* TlNiFeTeS [C2221, orthorhombic]: DFT (LDA) (remark: not the ground state; doubtful: it includes the strain energy of another functional's geometry) energy of mixing from FeNiTlS2 and FeNiTlTe2 in the I-4m2 structure 17.34 meV/atom